Co₅Si (space group #123) / GGA-PBEsol / length of lattice vector a: 2.568 angstrom / lattice parameter c: 9.462 angstrom / calculated density: 8.591 g/cc / average nearest-neighbor distance ⟨d_NN⟩: 2.373 angstrom / shortest interatomic contact: 2.313 angstrom
TaWN(10-10) surface (space group #157), 9.0 Å slab / r²SCAN+D3(BJ)-ATM / near-Fermi-level density of states (DOS, window half-width ≈ 0.2 eV): 0.546 states/eV per atom